DFT results

| compound | space group | system | method | electron affinity (EA) [eV] | experiment |
|---|---|---|---|---|---|
| GaAlP2 | P3m1 | (11-20) surface, 11.7 Å film | HSE06@PBE | 3.79 | - |
| Pt₂S₃Te | - | sheet | rSCAN | 4.54 | - |
| β-O₂Te | Pbca, #61 | sheet, 2 ML | HSE06@PBE | 3.24 | - |
| AlAsInSb(112̄0) surface | P3m1, #156 | film 13.0 angstroms in thickness | LDA | 4.24 | - |
| zinc blende AlAs(110) surface | - | film 14.1 angstroms in thickness | PBEsol | 4.61 | AlAs (F-43m): electron affinity = 3.5 eV (300 K) |
| BiIn₂Sb | - | (11-20) film, film thickness ~7 Å, {110}-oriented with respect to the parent cubic axes, As in place of the outermost Bi | rSCAN | 4.43 | - |
| zinc blende AlP(110) surface | - | film 7.7 angstroms in thickness | PBEsol | 4.48 | - |
| α-Cl₂Mg | - | sheet, thickness 1 layer | PBEsol+D3 | 2.22 | - |
| SnGeO4 | Cmmm | (100) surface, 9.8 Å film | PBE | 7.15 | - |
| Al₂O₃(112̄0) surface | R3̄, #148 | film 4.8 angstroms in thickness | PBE0@PBE | 2.71 | Al2O3 (phase not stated): electron affinity = 1.92 eV |
| PdSSe(001) surface | P2₁/c, #14 | film 5.8 angstroms in thickness | PBEsol | 4.69 | - |
| matlockite ClFPb(100) surface | - | film 10.0 angstroms in thickness | LAK | 2.43 | - |